amorphous-phase GeSe, reaction Ge-Se + CH3OH → Ge-OCH3 + H-Se of one molecule with one Ge-Se bond, at one 2.58 Å bond picked as typical, with the attacked Ge bonded to 2 Se and 1 Ge, and the leaving Se to 3 Ge at angles of 92° and 93° to the bond, at the transition state by r2SCAN+rVV10 (remark: a learned potential made the glass; other bonds change too) → Bader charge on the attacked Ge atom 0.87 e, Bader effective charge of the departing Se atom -0.52 e, net atomic charge of the molecule's O from Bader analysis -1.17 e, QTAIM charge of the transferred H atom 0.25 e
N3≡Si• + NH₂ near the polar-face Si₃N₄/Al₀.₂₅Ga₀.₇₅N interface, depth 1.0 Å in a-Si₃N₄ from interface 2 with the N face (0001̄) of Al₀.₂₅Ga₀.₇₅N by DFT (r2SCAN) (remark: one site in one model; the site was built around H, so may be tight; a lower structure may be missing; not checked against measurements) → Eb (positive if bound) relative to an isolated NH₂ radical at fixed charge 0 4.27 eV, binding energy of NH₂ (positive for bound) referenced to the free NH₂ radical, EF at the valence-band maximum of Al₀.₂₅Ga₀.₇₅N 1.73 eV, passivation energy relative to a free NH₂ radical (positive for binding), mid-gap Fermi level in Al₀.₂₅Ga₀.₇₅N 3.18 eV, binding energy relative to the gas-phase NH₂ radical (positive when bound), Fermi energy at the CBM of Al₀.₂₅Ga₀.₇₅N 4.27 eV
amorphous multicomponent oxide with In, Ga and Zn cations in a mole ratio of 3:2:1, O atom (bonded to 3 In; 3.71 Å from the defect) at an O vacancy (charge 0; the missing O was bonded to 2 In, 1 Ga and 1 Zn; nearest metals Zn at 1.5 Å, Ga at 1.7 Å, In at 2.2 Å, In at 2.7 Å and In at 3.2 Å) by DFT (r2SCAN) (remark: not checked against measurements; a learned potential made the glass; with the core hole its sign may differ) → O 1s XPS binding energy shift (initial-state approximation) referenced to the mean of all O sites in the defect-free film 0.05 eV, change in the atom's initial-state O 1s binding energy on introducing the defect 0.10 eV
amorphous In-Ga oxide (In:Ga = 2:1), In atom (bonded to 5 O; 3.98 Å from the defect) at an O vacancy (charge 0; the missing O was bonded to 2 In and 1 Ga; nearest metals Ga at 1.5 Å, In at 1.9 Å, In at 2.4 Å, In at 3.2 Å and Ga at 3.3 Å) by HSE06 on r2SCAN geometries (remark: such values missed their lab check, which had only other elements; a learned potential made the glass; the sign means little, as η is near 1) → C_Q (e²qQ/h) of ¹¹⁵In 319 MHz